Calculated properties

## trigonal MgIn2HfO6 (P-3m1), +2.25% strain along the [11-20] axis, no transverse cell relaxation
DFT-PBEsol results
remark: doubtful
directional harmonic mean hole mass ⟨1/m_h*⟩⁻¹: 1.482 m0

## α-cristobalite SiO2 (P41212), -1.2% [100] uniaxial strain
DFT-r2SCAN results
electron effective mass m*: 0.53 m0
experimental value: SiO2 (amorphous): electron mass 0.5 m_e (film, tunnelling effective mass, thermally grown thin oxide, Fowler-Nordheim tunnelling)

## AgTi3Se6 (P-3m1)
DFT (LDA) results
formation enthalpy: -1.0 eV/atom

## rhombohedral ordered Sc0.5In0.5N (R-3m)
RPBE results
remark: doubtful: it includes the strain energy of another functional's geometry
formation enthalpy: -0.6 eV/atom

## TaC (F-43m)
DFT-PBEsol results
remark: without LO-TO splitting
maximum zone-center phonon frequency (no LO-TO splitting): 650 cm^-1

## ZrSn3S8, nanosheet
DFT (LDA) results
calculated min. direct gap: 1.045 eV

## tetragonal Hf5SiN8 (I-4)
PBE0@PBE results
calculated min. direct gap: 3.410 eV

## TaSi5C3Ge3 (Pm)
DFT-PBEsol results
formation enthalpy: 0.3 eV/atom